Crystal	System	Method	Bond length from Mo to the ligand's O on N [Å]	Bond length from Mo to the ligand's carbonyl O [Å]	Mo–oxo bond length [Å]
[MoO3(C2H4NO2)]⁻(aq)	distorted trigonal bipyramidal, singlet, ligand bound by 1 O on N and 1 carbonyl O, protonated at amide N; ligand, in any protonation state: acetohydroxamate	B3LYP-D4/C-PCM with no outer waters	2.065	2.270	1.740